At the r2SCAN level, (N₂)_i in a-InZnO (In:Zn = 1:5) (n-type limit with EF at the CBM, vs. N₂ gas) (remark: a learned potential made the glass; not checked against measurements; without dispersion) shows a standard deviation over sites beside voids of the formation energy (charge 0) of 0.41 eV.

At the HSE06 level, a water interstitial (H2O or 2 OH) in a-InGaZnO₄ (low density, 5.24 g cm⁻³) (Fermi level at the conduction band minimum, against water vapour) (remark: a learned potential made the glass; not checked against measurements, and a related check on crystals missed; without dispersion) shows a standard deviation over sites beside voids of the formation energy (charge 0, as two hydroxyls) of 0.22 eV and a standard deviation over sites beside voids of the formation energy (charge 0, as a whole molecule) of 0.23 eV.

At the HSE06 level, a single water molecule incorporated molecularly or as two hydroxyl groups in amorphous indium gallium zinc oxide (In:Ga:Zn = 5:1:6) (Fermi level at the conduction band minimum, against water vapour) (remark: a learned potential made the glass; not checked against measurements, and a related check on crystals missed; without dispersion) shows a standard deviation over sites beside voids of the formation energy (charge 0, as two hydroxyls) of 0.34 eV and a standard deviation over sites beside voids of the formation energy (charge 0, as a whole molecule) of 0.36 eV.